{"formula": "Ru(0001)-(2×2) with 0.25 ML of O in hcp sites", "case": "C atom (bonded to 3 H and C; one of 2 alike) of intact adsorbed tricarbonyl(2,3-dimethylbutadiene)ruthenium, surface concentration Γ = 0.99 nm⁻²", "xc": "r²SCAN+rVV10", "remark": "at best metastable, as a reacted form is lower", "internuclear distance of the carbon-hydrogen bond [Å]": 1.09, "interatomic distance between bonded C atoms [Å]": 1.50, "vertical distance above the highest heavy atom of the adsorbate-free surface [Å]": 3.6}
{"formula": "elementary step SiIOH* + * → OH* + SiI* on tetragonal MoSi2(112) with Si termination", "xc": "harmonic transition-state theory on r²SCAN+rVV10//rev-vdW-DF2", "remark": "the same calculation in rev-vdW-DF2 missed its lab check on barriers; the surface itself rearranges; no saddle, as the path falls straight to the products; further bonds break past the saddle", "log10 of the reverse rate constant in s⁻¹ at 300 °C, per site at unit coverages": 8.2}
{"formula": "amorphous In-Ga-Zn-O (In:Ga:Zn = 1:1:4)", "case": "Zn atom (bonded to 4 O; 2.46 Å from the defect) at interstitial H (charge -1; as H on metal; nearest metals Ga at 1.5 Å, Ga at 2.3 Å, Zn at 2.5 Å, Zn at 3.0 Å and Ga at 3.1 Å)", "xc": "LAK on r²SCAN geometries", "remark": "such values missed their lab check; a learned potential made the glass; usually not the lowest form at this charge", "⁶⁷Zn quadrupole coupling C_Q (eQV_zz/h) [MHz]": -23.0}
{"formula": "hexagonal GaN", "case": "Ca_{Ga}–V_{Ga} pair, in the lowest-energy configuration along its migration path", "xc": "r2SCAN", "remark": "the pair may not be bound; a rival form or path lies close; not checked against measurements", "lowest principal value of the force dipole tensor at defect charge q = -4, Fermi level at the top of the valence band (positive when it dilates the crystal) [eV]": 16.8, "second-largest principal value of the elastic dipole tensor Pij at q = -4 with the Fermi level at the valence band edge (positive sign for expansion) [eV]": 18.0, "highest elastic dipole principal value for the defect with charge -4, Fermi level at the top of the valence band (expansion positive) [eV]": 24.7}
{"formula": "gaseous AsH2Ph⁺", "case": "doublet, cation of: phenylarsine", "xc": "ωB97X-D3(BJ)", "Hirshfeld charge on As [e]": 0.46, "Hirshfeld charge on each terminal H atom bonded to the central As [e]": 0.07, "Hirshfeld charge on the phenyl ligand [e]": 0.40, "Hirshfeld spin population on the As atom": 0.56, "unpaired spin population on each terminal H of the central As from Hirshfeld analysis": 0.04, "Hirshfeld spin population on the phenyl ligand": 0.35}
{"formula": "gaseous ZrCl2Br⁺", "case": "singlet, cation of: bromodichlorozirconium", "xc": "ωB97X-D3(BJ)", "vibrational wavenumber in the harmonic approximation (mode 1 out of 6, lowest first) [1/cm]": 79, "vibrational wavenumber in the harmonic approximation (mode 2 out of 6, lowest first) [1/cm]": 94, "vibrational wavenumber in the harmonic approximation (mode 3 out of 6, lowest first) [1/cm]": 109, "vibrational wavenumber in the harmonic approximation (mode 4 out of 6, lowest first) [1/cm]": 351, "vibrational wavenumber in the harmonic approximation (mode 5 out of 6, lowest first) [1/cm]": 473, "vibrational wavenumber in the harmonic approximation (mode 6 out of 6, lowest first) [1/cm]": 491}
{"formula": "Si(nPr)(OMe)3 adsorbed on bare Mo(110)", "case": "associative (non-dissociative) adsorption at 0.65 nm⁻²", "xc": "r²SCAN+rVV10", "remark": "at best metastable, as a reacted form is lower in r2SCAN+rVV10", "adsorbate charge state from Bader charge analysis (net charge, electron gain negative) [e]": -0.14, "adsorbate-induced work function change [eV]": -1.60}
{"formula": "dissociative electron capture by gaseous SeH(SiH3) to give Se(SiH3)⁻ and atomic hydrogen", "xc": "CCSD(T)//ωB97X-D3(BJ)", "remark": "not checked against measurements", "thermodynamic threshold energy at 0 K [eV]": 0.60}
{"formula": "aqueous cleavage of the Si-N bond of Si(OSi(OH)3)(OH)2-NHSiH3 (a cluster model of nitride with silica on it) by water", "case": "+3 explicit H2O, pure H2O, associative", "xc": "ωB97M-V/C-PCM//B3LYP-D4", "remark": "this method missed its lab check; ωB97M-V's Si-N barriers are far below those from measured etch rates", "largest free energy barrier at 25 °C measured from the reactants or any preceding minimum [kJ/mol]": 80.5, "log₁₀(k_TST/s⁻¹) per bond (pure H₂O, 25 °C)": -1.3}
{"formula": "free-standing monolayer GeS (puckered)", "xc": "HSE06", "calculated Eg [eV]": 2.46}
{"formula": "fluorine-doped silicate glass (SiOF) with 7 at% F (Si36F8O68 supercell)", "case": "reaction Si-O + NH3 → Si-NH2 + H-O of one molecule with one Si-O bond, representative scissile bond of 1.62 Å, attacked Si center 4-fold coordinated by O, departing O 2-fold by Si with a bond angle of 150°", "xc": "rev-vdW-DF2 on r²SCAN+rVV10 geometries", "remark": "the same calculation in r2SCAN+rVV10 missed its lab check on reaction energies; the glass is a bond-switching model", "reaction energy ΔE referenced to the isolated molecule and the bare glass, negative if favorable [eV]": 0.72}
{"formula": "a-SiO2 (4.1 OH/nm²)", "case": "MoO2Cl2 adsorbed on a full inhibitor layer of pyridine (bound by pyridine → pyridine*; 2.1 per nm²), less one molecule per cell,, supercell area of 1.45 nm²", "xc": "transition-state theory on HSE06-D3(BJ)//r²SCAN+rVV10", "remark": "not checked against measurements; one patch of a glass that a learned potential made; the slab has a lower form; with estimated vibrations", "Arrhenius E_des for intact molecular desorption at 400 °C [eV]": 1.01, "250 °C rate constant for desorption as the intact molecule, as log10(k/s⁻¹)": 7.5, "400 °C rate constant for desorption as the intact molecule, as log10(k/s⁻¹)": 9.7, "550 °C rate constant for desorption as the intact molecule, as log10(k/s⁻¹)": 11.1}
{"formula": "bare Al(111) slab", "case": "Cl atom (bonded to Si, and to Al of the surface; one of 2 alike) of intact adsorbed SiH2Cl2, surface concentration Γ = 0.91 nm⁻²", "xc": "RPBE ΔSCF on r²SCAN+rVV10 geometries", "remark": "not checked against measurements; partly dissociated, with a bond stretched by over 18%; at best metastable, as a reacted form is lower", "Cl 2p3/2 core-level shift (CLS) from Cl bound to Si in gas-phase SiH2Cl2 after conversion to the vacuum scale by adding the adsorbate-free surface's work function [eV]": -3.57}
{"formula": "F-terminated Si(100)-(2×1), one F per dimer atom", "case": "etch step (*Si)2SiF2 → the surface without it + SiF2(g) (SiF2 leaving; once the site has reacted with 1 F2), cell area 1.18 nm²", "xc": "r²SCAN+rVV10", "remark": "this method missed its lab check on desorption", "overall reaction energy to the desorbed products [eV]": 3.32, "desorption energy of the gaseous reaction product [eV]": 0.50}
{"formula": "wurtzite ZnO", "sg": "P63mc", "case": "Li on Zn's site next to a vacancy of Zn, in its lowest form at each charge", "xc": "HSE06", "remark": "the pair may not be bound; not checked against measurements", "formation enthalpy change ΔHf of the defect (q = -3, EF = E_VBM) at -1.5% hydrostatic volumetric strain [meV]": 3, "formation enthalpy change ΔHf of the defect (q = -3, EF = E_VBM) at +1.5% hydrostatic volumetric strain [meV]": -32, "strain-induced shift in formation energy under -2% in-plane biaxial strain on (001), q = -3, EF = E_VBM [meV]": -29, "strain-induced shift in formation energy under +2% in-plane biaxial strain on (001), q = -3, EF = E_VBM [meV]": -98, "formation enthalpy change of the defect in charge state -3 with uniaxial loading along [100] to -1% strain, preferred orientation, Fermi energy at the valence-band edge [meV]": -51, "formation enthalpy change of the defect in charge state -3 with uniaxial loading along [100] to +1% strain, preferred orientation, Fermi energy at the valence-band edge [meV]": -59}
{"formula": "D022 TiAl3", "sg": "I4/mmm", "case": "r²SCAN geometry", "xc": "HSE06 + Boltzmann transport with a constant mean free path", "remark": "not checked against measurements", "orbital magnetoresistance with the field perpendicular to the current (three-axis average, field × mean free path = 100 T nm) [%]": 0.51, "orbital magnetoresistance with the field perpendicular to the current (three-axis average, field × mean free path = 1000 T nm) [%]": 22, "orbital magnetoresistance with field parallel to current (average of three axes, B times mean free path = 100 T nm) [%]": 0.20, "orbital magnetoresistance with field parallel to current (average of three axes, B times mean free path = 1000 T nm) [%]": 8.2}